Simulation summary

DFT-PBEsol predicts that a (010)-oriented film of Ti5In (thickness ≈ 12 Å, Nb substituted for the outermost Ti) has a mean nearest-neighbor separation of 2.825 angstrom, a distance between the outermost atomic planes of 10.43 angstrom and a nearest-neighbour distance from a substitution site to the rest of the slab of 2.800 angstrom.
DFT-HSE06 gives monoclinic Ga2Al3As5 in Cm a calculated lowest direct bandgap of 2.167 eV.
r2SCAN+D4 predicts that a neutral missing P atom (VP) in tetragonal Al3N2P in I-4m2 (supercell of 54 atoms) has a calculated maximum bandgap in the neighbourhood of the Fermi energy of 0.929 eV and a calculated highest occupied to lowest unoccupied eigenvalue gap of 0.000 eV.
DFT-r2SCAN predicts that BaCoSi in P4/nmm has a magnetic moment per atom of 0.10 μ_B/atom.
DFT-r2SCAN gives the orthorhombic BeSiN2(100) surface in Pna2_1 (5.0 Å thick film) an E_vac − E_VBM of 5.91 eV.
r2SCAN+SOC gives the tetragonal VMo2B2(101) surface in P4/mbm (8.2 Å thick film) a work function of 3.90 eV.
DFT-HSE06 gives the orthorhombic Ba2CdBi2(100) surface in Cmc2_1 (7.5 Å thick film) a mean nearest-neighbor separation of 3.137 angstrom, a slab thickness between the outermost nuclei of 5.478 angstrom and a shortest interatomic distance of 2.870 angstrom.
SevenNet-0 (machine-learned potential) gives the hexagonal CoNi3(11-20) surface in P-6m2 (4.9 Å thick film) an E_surf of 2.17 J/m2.
MS-PBEl predicts that YbAgBi in P63mc (remark: doubtful) has a near-Fermi-level density of states (DOS, window half-width ≈ 0.4 eV) of 0.111 states/eV per atom.
DFT-PBEsol gives tetragonal Sc3Au2Cu in P4/mmm a V/N of 18.1 A^3/atom.
PBEsol+DMFT predicts that orthorhombic Y2FeIrGa4 in Amm2 (remark: not the ground state) has a largest persistent d-electron local moment in the paramagnet of 1.703 Bohr magnetons, a max. d-shell μ_inst of 2.248 Bohr magnetons and a quasiparticle mass renormalisation of 2.491.
DFT-r2SCAN gives tetragonal Fe3PtPdNi3 in P4mm a unit-cell parameter a of 3.648 angstrom and a unit-cell edge length c of 7.457 angstrom.
DFT-HSE06 gives the monoclinic Sr2Bi2O2S3(010) surface in C2/m (4.0 Å thick film) a calculated lowest direct bandgap of 3.667 eV.
HISS gives the neutral H interstitial (H_i) in trigonal HfPt4Se10 in P-3m1 (supercell of 45 atoms) a near-Fermi-level density of states (DOS, window half-width ≈ 0.4 eV) of 0.087 states/eV per atom.
DFT-PBEsol predicts that the rhombohedral SrAl(11-20) surface in R-3m (6.7 Å thick film) has an E_surf of 0.71 J/m2.
rVV10 predicts that a sheet of ScSeCl in Pmmn (3 layers) has a conduction band minimum below the vacuum level of 4.86 eV.
WC predicts that a Ta-for-Nb substitution (TaNb) in tetragonal TiNb2Mo3 in P4/mmm (1 of 8 replaced) has a near-Fermi-level density of states (DOS, window half-width ≈ 0.4 eV) of 1.057 states/eV per atom.
DFT-r2SCAN predicts that a 2D form of Zr4S7Se has an E_vac − E_VBM of 6.66 eV.
r2SCAN+rVV10 predicts that a Sn-for-Sb substitution (SnSb) (site 2 of 3) in monoclinic Ge2BiSb3Te8 in Cm (1 of 9 replaced) has a substitution energy of -0.32 eV.
r2SCAN+rVV10 predicts that a sheet of TaGaOCl4 in C2 (3 layers) has an E_vac − E_VBM of 7.16 eV.
vdW-DF-C09 gives the tetragonal Y2RuF2(100) surface in I4/mmm (3.5 Å thick film) (remark: doubtful: it includes the strain energy of another functional's geometry) an E_surf of 1.43 J/m2.
r2SCAN+rVV10 gives Sr2Pb4I5Br7 in Pm a formation energy of -1.55 eV atom⁻¹.
DFT (LDA) gives the tetragonal Zr2InAl(110) surface in P4/mmm (8.6 Å thick film) a work function of 4.07 eV.
GW (G₀W₀@PBEsol) predicts that the (010) surface of Ca2CdAsBi in Cmc21 (8.1 Å film) has a calculated bandgap of 1.24 eV.